First-principles data

According to r2SCAN+D4, delta-Sb2Te has a ΔHf of -0.06 eV/atom.
At the DFT (r2SCAN) level, the (100) facet of BaOs4Sb12 [No. 204] shows a specific surface energy of 0.89 J m⁻².
According to DFT (r2SCAN), Na2ZnGe3 [Cm] has a net spin moment of 0.00 μB per atom.
According to DFT (r2SCAN), Li2SrAl2Ge2 [R-3m] has a mass density of 3.64 g/cm^3, a signed distance to the hull of all other phases (positive above) of -16 meV atom⁻¹, an E_coh of 3.31 eV/atom and a DOS(EF) of 0.12 per eV per atom.